DFT results

Pd<sub>5</sub>Ni<sub>3</sub> [P4/mmm, tetragonal]; OFR2; average DOS within approximately ±0.4 eV of the Fermi level: 1.297 states/eV per atom; spin polarization near E<sub>F</sub>: -56.61 %; largest local magnetic moment (spin contribution): 0.926 μB
chalcopyrite CuBSe<sub>2</sub> [I-42d, tetragonal], point defect Al<sub>Cu</sub>, 1 in 10; rMS-RPBEl; net magnetic moment of the simulation cell (spin only): 1.926 μB; largest local magnetic moment (spin contribution): 0.198 μB
BaAgGaGe<sub>2</sub>(1 0 0) slab [I-4m2, tetragonal], 4.6 Å film; PET-MAD-S 1.6 (machine-learned potential); surface energy σ: 0.74 J/m²
TiV2Mn [Immm], (100) surface, 5.8 Å film; DFT-PBEsol; mean distance to the closest neighbouring atom: 2.461 Å; film thickness t from the outermost nuclear positions: 4.410 Å; shortest interatomic distance: 2.402 Å
Zr8C5N [Immm]; DFT-r2SCAN; density ρ: 6.460 g/cm³; mean distance to the closest neighbouring atom: 2.300 Å; lattice parameter a: 6.646 Å; b-axis length: 6.686 Å; lattice parameter c: 9.299 Å; average distance from N to its 6 nearest neighbors: 2.287 Å
Ti<sub>4</sub>CSb<sub>2</sub>(0 0 1) slab [I4/mmm, tetragonal], 7.0 Å film; DFT-PBEsol; average DOS within approximately ±0.2 eV of the Fermi level: 1.057 states/eV per atom
Fe<sub>4</sub>Co<sub>4</sub>SiGe<sub>3</sub> [Pm, monoclinic]; DFT-PBEsol; cell volume per atom: 11.2 Å³ per atom
Zr5Ni2 [C2/c]; SevenNet-0 (machine-learned potential); enthalpy of formation: -0.21 eV per atom
Ga<sub>8</sub>PAs<sub>4</sub>Sb<sub>3</sub> [Cm, monoclinic], point defect Va<sub>Sb</sub><sup>0</sup> (site 3 of 3), 32-atom cell; DFT-PBEsol; calculated energy gap between occupied and unoccupied states: 0.000 eV
RbKPb<sub>2</sub>As<sub>2</sub> [P3m1, trigonal], point defect Va<sub>As</sub><sup>0</sup> (site 1 of 2), 24-atom cell; DFT-PBEsol; calculated largest energy gap near the Fermi level: 0.245 eV; calculated energy gap between occupied and unoccupied states: 0.000 eV
SnSi<sub>3</sub>O<sub>8</sub> [P3, trigonal]; r²SCAN-L; enthalpy of formation: -2.45 eV per atom
Sc<sub>2</sub>NiAl<sub>4</sub>Si<sub>2</sub>, (001)-oriented film, about 9 Å thick (on the ordered crystal's own axes), with Mg for the outermost Sc; TM (remark: doubtful); average DOS within approximately ±0.2 eV of the Fermi level: 0.279 states/eV per atom